DFT results

- fcc gold: rVV10 (remark: doubtful) DOS within ~0.4 eV of EF 0.279 states/eV per atom
- TaW3Si8 (Cmmm), Al substituting for Si (next to 5 Si, 1 Ta and 4 W), 1 in 24: PBEsol DOS within ~0.4 eV of EF 0.248 states/eV per atom
- cubic Na-Ga compound NaGa3 (Fm-3m): PBE+D3+SOC (remark: doubtful) DOS within ~0.4 eV of EF 0.282 states/eV per atom
- cubic thorium scandium arsenide ThSc3As4 (Pm-3m), Sn_As center (next to 6 Sc), 25% Sn: r2SCAN+SOC DOS within ~0.4 eV of EF 0.254 states/eV per atom
- Cd2Ni5Zn5 (P-3m1): r2SCAN DOS within ~0.4 eV of EF 0.616 states/eV per atom
- trigonal rhenium tungsten oxide Re2WO9 (P-3m1): PBEsol DOS within ~0.4 eV of EF 0.180 states/eV per atom, ΔE_mix vs. Pm-3m ReO3 and Pm-3m WO3 -4.539 meV per atom
- monoclinic W3NbS4Se4 (Pm), neutral V_Se center (site 1 of 4), 24-atom cell: LDA (remark: doubtful) DOS within ~0.4 eV of EF 0.285 states/eV per atom
- L10 PdZn (P4/mmm), neutral Zn-on-Pd antisite, 32-atom cell: PBEsol DOS within ~0.4 eV of EF 0.290 states/eV per atom